Simulation summary

When a Zn atom (bonded to 4 O at 1.89 to 2.04 Å) in a-InGaZnO4 model prepared by cooling at 3 K/ps (undefected host, quenched structure no. 4) is calculated with HSE06 on r²SCAN geometries (remark: such values missed their lab check; a learned potential made the glass), the C_Q(⁶⁷Zn) is 20.3 MHz.